Computed values

crystal  case  theory  remark  log10 of the uptake rate on TiN(100) over that on SiO2 (150 °C)
clean TiN(100) vs. a-SiO2 with 4.1 OH/nm²  initial uptake of tricarbonyl(trimethylenemethane)ruthenium after the inhibitor methanethiol (100 Pa; a layer with a one-molecule gap in each cell wherever it stays), precursor pressure of 10 Pa  transition-state theory on rev-vdW-DF2//r2SCAN+rVV10 (no better than guessing on published processes)  this method missed its lab check on sticking probabilities; first steps on ideal surfaces, not a film's selectivity; one patch of a glass that a learned potential made; the reference surface relaxed to a lower form; the slab has a lower form; this approach missed its lab check on selectivity; uptake on TiN(100) is rough  -17.6